Calculated properties

| formula | symmetry | case | method | remark | result |
|---|---|---|---|---|---|
| CH3O overlayer on CoAl(110) with both Al and Co exposed | - | cell cross-section 0.91 nm^2 | r2SCAN+rVV10//rev-vdW-DF2 | not checked against measurements; the surface itself rearranges; the energy of spin polarization is rev-vdW-DF2's; the slab's lower magnetic state isn't used | E_f/adsorbate (mean) at 9.9 per nm², gas references CH4, H2O and H2 0.37 eV; E_f/adsorbate (mean) at 11.0 per nm², gas references CH4, H2O and H2 0.53 eV |
| amorphous InGaZnO4 with a low mass density of 5.53 g cm⁻³ | - | O atom (bonded to 2 In and 2 Zn; 2.88 Å from the defect) at interstitial H (charge -1; as H on metal; nearest metals Ga at 1.6 Å, Zn at 1.7 Å, Ga at 3.1 Å, Ga at 3.1 Å and Ga at 3.1 Å) | r2SCAN | not checked against measurements; a learned potential made the glass; usually not the lowest form at this charge; without the cell's charged background, about 0.2 eV higher per unit of positive charge; with the core hole its sign may differ | initial-state contribution to the O 1s binding energy shift from the average over O atoms in the defect-free film -0.05 eV; initial-state O 1s core-level binding energy shift relative to the same atom in the defect-free structure -0.09 eV |
| the reaction Ir(MeCp)* + H* → Ir* + MeCpH* on Ir(111) | - | MeCpH: 1-methylcyclopentadiene | harmonic transition-state theory on optB88-vdW//rev-vdW-DF2 | the same calculation in rev-vdW-DF2 missed its lab check on barriers; the saddle is only one stage's, and another may be higher; a much lower path may exist; DFT didn't follow the whole path | log10 of the forward rate constant in s⁻¹ at 200 °C, per site at unit coverages -8.9; log10 of the forward rate constant in s⁻¹ at 300 °C, per site at unit coverages -5.5; log10 of the forward rate constant in s⁻¹ at 400 °C, per site at unit coverages -3.0; log10 of the reverse rate coefficient in s⁻¹ per surface site at 300 °C, for unit coverages of the reacting species 6.5 |
| wurtzite AlN with Mg on 25% of the cation sites and Ta on 12.5% of the cation sites | - | stress-free, one quasi-random Al30Mg12Ta6N48 cell, single domain | LDA | the same calculation in r2SCAN+rVV10 missed its lab check | d33 piezoelectric coefficient 17.4 pm/V; d31 piezoelectric coefficient -6.2 pm/V; d15 piezoelectric coefficient -3.5 pm/V; effective piezoelectric coefficient d33,f of a clamped film along c 10.70 pm/V |
| MoSi2 | I4/mmm | free-standing 1.28 nm diameter [001] nanowire, 75 atoms per repeat, as Mo25Si50, 300 K, current along the wire | PBEsol on rescaled r2SCAN geometries | not checked against measurements; functionals differ widely on its moments; its moments gain little, and may vanish with more k-points; the k-mesh may miscount a channel | conductance in the ballistic limit (Fermi energy shifted by -0.2 eV) 9.66 G₀; conductance in the ballistic limit (Fermi energy shifted by -0.1 eV) 6.69 G₀; conductance in the ballistic limit (Fermi energy shifted by +0.1 eV) 6.54 G₀; conductance in the ballistic limit (Fermi energy shifted by +0.2 eV) 6.38 G₀ |
| CH2CNH(ads) → CH2CN(ads) + H(ads) on Si-terminated IrSi(011) (axes b < a < c) | - | - | rev-vdW-DF2 | this method missed its lab check | E_TS − E_IS, with the adsorbed reactant as initial state 1.52 eV; apparent activation energy relative to the gas-phase reactant -1.00 eV |
| GaAs(110), with one OH on each top Ga and one H on each top As | - | etch step *Ga + *AsH2 + HF(g) → *Ga-F + AsH3(g) (HF turning AsH2 into AsH3; once the site has reacted with 1 HF), 1.35 nm^2 surface supercell | ωB97M-V//r2SCAN+rVV10 | not checked against measurements; a higher saddle may lie on the way; a lower path may exist; a surface atom is also pulled from its site; the saddle covers only a later part of the step; the saddle covers only part of the step; the surface is metastable, as it has a lower form | E_TS − E_products(ads) 0.35 eV |
| non-crystalline In–Ga–Zn oxide with [In]:[Ga]:[Zn] = 5:1:6 | - | Zn atom (neighbours O at 1.91, 1.93, 1.97 and 2.33 Å; nearest metal Zn at 2.84 Å; 2.9 Å from the defect) at interstitial H (charge +1; as a hydroxyl; nearest metals Zn at 2.6 Å, In at 2.7 Å, In at 2.7 Å, In at 2.9 Å and Zn at 2.9 Å) | HSE06 on r2SCAN geometries | such values missed their lab check; a learned potential made the glass | nuclear quadrupole coupling constant C_Q of ⁶⁷Zn 31.7 MHz; quadrupolar asymmetry parameter η_Q 0.77 |
| gas-phase dissociation MoCp(OH)2 → Mo(OH)2 + Cp | - | - | r2SCAN-D4//ωB97X-D3(BJ) | not checked against measurements; a ground state's spin is unsure | BDE at 0 K 3.32 eV |
| Cu2O | Pn-3m | Cd on Cu's site | DD-RSH-CAM | this charge state isn't settled | Cd–O nearest-neighbour bond length for charge +1 2.05 angstrom; off-centre displacement of the Cd atom at charge +1 0.01 angstrom; Cd–O nearest-neighbour bond length for charge 0 2.20 angstrom; off-centre displacement of the Cd atom at charge 0 0.43 angstrom |
| reactant adduct in the vapor-phase protolysis step InCl3 + HI → InCl2I + HCl | - | singlet spin state | PBE0-D3(BJ)//ωB97X-D3(BJ) | not checked against measurements | relative enthalpy ΔH at 298 K (isolated reactants taken as zero) -34.9 kJ mol⁻¹ |
| the gas-phase reaction [Cd(NH2)2]2 → 2 Cd(NH2)2 | - | - | a collision-limit estimate on ωB97M(2)//PBE0-D3(BJ) | not checked against measurements | log₁₀ of the upper-bound high-pressure-limit rate coefficient in s⁻¹ at 200 °C 4.8; log₁₀ of the upper-bound high-pressure-limit rate coefficient in s⁻¹ at 300 °C 7.2; log₁₀ of the upper-bound high-pressure-limit rate coefficient in s⁻¹ at 400 °C 8.9 |